Calculated properties

compound; symmetry; theory; calculated band gap with spin-orbit coupling [eV]; lab value
Ge2LaPt2; P21/m; r²SCAN; 0.00; Ge2LaPt2 (P21/c): band gap = 0 eV (a metal, no gap)
GeNi2Yb; P63/mmc; r²SCAN; 0.00; -
AuCrPd14; P4/mmm; r²SCAN; 0.00; -
Li2AuIn; F-43m; r²SCAN; 0.00; -
AuSn4Sb2; C2/m; r²SCAN+rVV10; 0.00; -
Pd2Au; Immm; r²SCAN; 0.00; -
La2NiPt3Si4; P-4m2; r²SCAN; 0.00; -
LaPtZn; Pnma; r²SCAN; 0.00; -